Simulation summary

When gaseous Si2Cl6 (at 10 Pa with 100 Pa N$_2$ as the bath gas) is calculated with unimolecular rate theory on ωB97M-V//PBE0-D3(BJ) (remark: this method missed its lab check on main-group rates), the log₁₀ of the overall single-step unimolecular decomposition rate (s⁻¹) at 100 °C is -12.8, the log₁₀ of the overall single-step unimolecular decomposition rate (s⁻¹) at 200 °C is -7.2, the log₁₀ of the overall single-step unimolecular decomposition rate (s⁻¹) at 300 °C is -3.5, the log₁₀ of the overall single-step unimolecular decomposition rate (s⁻¹) at 400 °C is -1.0 and the temperature for a total one-step unimolecular decomposition rate of 0.01 s⁻¹ is 355 °C.

We ran unimolecular rate theory on PBE0-D3(BJ) on gaseous AlH2(N(CH3)2) (at 10 Pa with 100 Pa N$_2$ as the bath gas) (remark: the same calculation in ωB97M-V missed its lab check on main-group rates) and found that its log₁₀ of the overall single-step unimolecular decomposition rate (s⁻¹) at 100 °C is -10.1, its log₁₀ of the overall single-step unimolecular decomposition rate (s⁻¹) at 200 °C is -4.4, its log₁₀ of the overall single-step unimolecular decomposition rate (s⁻¹) at 300 °C is -1.0, its log₁₀ of the overall single-step unimolecular decomposition rate (s⁻¹) at 400 °C is 1.1 and its temperature for a total one-step unimolecular decomposition rate of 0.01 s⁻¹ is 265 °C.

We ran unimolecular rate theory on ωB97M-V//PBE0-D3(BJ) on gaseous Al(CH3CH(CH2)CH3)2Cp (10 Pa in 100 Pa of N2) (remark: this method missed its lab check on main-group rates) and found that its log₁₀ of the overall single-step unimolecular decomposition rate (s⁻¹) at 100 °C is -6.6, its log₁₀ of the overall single-step unimolecular decomposition rate (s⁻¹) at 200 °C is -2.4, its log₁₀ of the overall single-step unimolecular decomposition rate (s⁻¹) at 300 °C is 0.4, its log₁₀ of the overall single-step unimolecular decomposition rate (s⁻¹) at 400 °C is 2.4 and its temperature for a total one-step unimolecular decomposition rate of 0.01 s⁻¹ is 210 °C.

When gaseous Mo((CH3)3CN)2(N(CH3)2)2 (at 10 Pa with 100 Pa N$_2$ as the bath gas) is calculated with unimolecular rate theory on ωB97M-V//PBE0-D3(BJ) (remark: this method missed its lab check on main-group rates), the log₁₀ of the overall single-step unimolecular decomposition rate (s⁻¹) at 100 °C is -11.5, the log₁₀ of the overall single-step unimolecular decomposition rate (s⁻¹) at 200 °C is -6.4, the log₁₀ of the overall single-step unimolecular decomposition rate (s⁻¹) at 300 °C is -2.9, the log₁₀ of the overall single-step unimolecular decomposition rate (s⁻¹) at 400 °C is 0.1 and the temperature for a total one-step unimolecular decomposition rate of 0.01 s⁻¹ is 330 °C.

We ran unimolecular rate theory on ωB97M(2)//PBE0-D3(BJ) on gaseous BHBr2 (at 10 Pa with 100 Pa N$_2$ as the bath gas) (remark: the same calculation in ωB97M-V missed its lab check on main-group rates) and found that its log₁₀ of the overall single-step unimolecular decomposition rate (s⁻¹) at 100 °C is -36.0, its log₁₀ of the overall single-step unimolecular decomposition rate (s⁻¹) at 200 °C is -25.9, its log₁₀ of the overall single-step unimolecular decomposition rate (s⁻¹) at 300 °C is -19.4 and its log₁₀ of the overall single-step unimolecular decomposition rate (s⁻¹) at 400 °C is -14.9.

We ran unimolecular rate theory on ωB97M-V//PBE0-D3(BJ) on gaseous Zn(N(CH3)2)(C2H5) (at 10 Pa with 100 Pa N$_2$ as the bath gas) (remark: this method missed its lab check on main-group rates) and found that its log₁₀ of the overall single-step unimolecular decomposition rate (s⁻¹) at 100 °C is -12.0, its log₁₀ of the overall single-step unimolecular decomposition rate (s⁻¹) at 200 °C is -6.8, its log₁₀ of the overall single-step unimolecular decomposition rate (s⁻¹) at 300 °C is -3.3, its log₁₀ of the overall single-step unimolecular decomposition rate (s⁻¹) at 400 °C is -0.9 and its temperature for a total one-step unimolecular decomposition rate of 0.01 s⁻¹ is 350 °C.

When gaseous HCHO (10 Pa in 100 Pa of N2) is calculated with unimolecular rate theory on PBE0-D3(BJ) (remark: the same calculation in ωB97M-V missed its lab check on main-group rates), the log₁₀ of the overall single-step unimolecular decomposition rate (s⁻¹) at 100 °C is -36.6, the log₁₀ of the overall single-step unimolecular decomposition rate (s⁻¹) at 200 °C is -26.6, the log₁₀ of the overall single-step unimolecular decomposition rate (s⁻¹) at 300 °C is -20.1 and the log₁₀ of the overall single-step unimolecular decomposition rate (s⁻¹) at 400 °C is -15.5.

When gaseous Al(N(CH3)2)F2 (10 Pa in 100 Pa of N2) is calculated with unimolecular rate theory on ωB97M(2)//PBE0-D3(BJ) (remark: the same calculation in ωB97M-V missed its lab check on main-group rates), the log₁₀ of the overall single-step unimolecular decomposition rate (s⁻¹) at 100 °C is -10.5, the log₁₀ of the overall single-step unimolecular decomposition rate (s⁻¹) at 200 °C is -5.5, the log₁₀ of the overall single-step unimolecular decomposition rate (s⁻¹) at 300 °C is -2.2, the log₁₀ of the overall single-step unimolecular decomposition rate (s⁻¹) at 400 °C is 0.2 and the temperature for a total one-step unimolecular decomposition rate of 0.01 s⁻¹ is 305 °C.

We ran unimolecular rate theory on ωB97M-V//PBE0-D3(BJ) on gaseous Al(CH3CH(CH3)O)Cl2 (at 10 Pa with 100 Pa N$_2$ as the bath gas) (remark: this method missed its lab check on main-group rates) and found that its log₁₀ of the overall single-step unimolecular decomposition rate (s⁻¹) at 100 °C is -5.5, its log₁₀ of the overall single-step unimolecular decomposition rate (s⁻¹) at 200 °C is -0.5, its log₁₀ of the overall single-step unimolecular decomposition rate (s⁻¹) at 300 °C is 2.0, its log₁₀ of the overall single-step unimolecular decomposition rate (s⁻¹) at 400 °C is 3.6 and its temperature for a total one-step unimolecular decomposition rate of 0.01 s⁻¹ is 165 °C.

When gaseous Ta(N(CH3)2)5 (at 10 Pa with 100 Pa N$_2$ as the bath gas) is calculated with unimolecular rate theory on ωB97M(2)//PBE0-D3(BJ) (remark: the same calculation in ωB97M-V missed its lab check on main-group rates), the log₁₀ of the overall single-step unimolecular decomposition rate (s⁻¹) at 100 °C is -6.4, the log₁₀ of the overall single-step unimolecular decomposition rate (s⁻¹) at 200 °C is -2.1, the log₁₀ of the overall single-step unimolecular decomposition rate (s⁻¹) at 300 °C is 0.7, the log₁₀ of the overall single-step unimolecular decomposition rate (s⁻¹) at 400 °C is 2.7 and the temperature for a total one-step unimolecular decomposition rate of 0.01 s⁻¹ is 205 °C.

We ran unimolecular rate theory on ωB97M(2)//PBE0-D3(BJ) on gaseous Al(CH3CH(CH2)CH3)2F (at 10 Pa with 100 Pa N$_2$ as the bath gas) (remark: the same calculation in ωB97M-V missed its lab check on main-group rates) and found that its log₁₀ of the overall single-step unimolecular decomposition rate (s⁻¹) at 100 °C is -4.8, its log₁₀ of the overall single-step unimolecular decomposition rate (s⁻¹) at 200 °C is -1.0, its log₁₀ of the overall single-step unimolecular decomposition rate (s⁻¹) at 300 °C is 1.5, its log₁₀ of the overall single-step unimolecular decomposition rate (s⁻¹) at 400 °C is 3.2 and its temperature for a total one-step unimolecular decomposition rate of 0.01 s⁻¹ is 170 °C.